Calculations on AgB₂Ba₂O₆ (No. 12) with r2SCAN yield an electron effective mass m* of 1.00 m_0.